| Formula | Symmetry | System | Functional | Result |
|---|---|---|---|---|
| LaLuAl2O6 | I-42m | uniaxially strained by +2% along [110], zero transverse strain | GGA-PBE | theoretical direct band gap 3.902 eV |
| CdZn5STe5 | P3m1 | - | HSEsol | theoretical band gap 1.0 eV |
| Zr3Si3N8 | P-6 | - | PET-OMat-S+D3(BJ) (machine-learned potential) | lowest optical phonon frequency at Γ (imaginary shown as negative) -200.2 cm⁻¹ |
| PtNi7Si8 | Cm | pressurized to 2.5 GPa | GGA-PBE | average volume per atom 12 Å³ per atom |